Computed values

amorphous oxide of In and Ga in the atomic ratio 2:1, O atom (neighbours In at 2.06 Å (which has 3 O), In at 2.14 Å (6 O), In at 2.18 Å (6 O); 3.71 Å from the defect) at an O vacancy (charge +1; the missing O was bonded to 4 In; nearest metals In at 2.1 Å, In at 2.2 Å, In at 2.3 Å, In at 2.7 Å and Ga at 3.6 Å) by HSE06 on r2SCAN geometries (remark: a learned potential made the glass; this form is never the stable one in HSE06) → integrated s spin density within the atom's PAW sphere 0.003 electrons, p-orbital spin population in the atom's PAW sphere 0.053 electrons
amorphous 1:3:6 indium-gallium-zinc oxide, Zn atom (neighbours O at 1.85, 1.86 and 1.98 Å; nearest metal Zn at 2.73 Å; 2.29 Å from the defect) at an O vacancy (charge +1; the missing O was bonded to 1 Ga and 2 Zn; nearest metals Zn at 1.7 Å, Ga at 1.7 Å, Zn at 2.3 Å, Zn at 2.6 Å and Ga at 3.3 Å) by LAK on r2SCAN geometries (remark: a learned potential made the glass; this form is never the stable one in HSE06) → integrated s spin density within the atom's PAW sphere -0.002 electrons, p-orbital spin population in the atom's PAW sphere -0.001 electrons, local d spin magnetization in the PAW sphere 0.005 electrons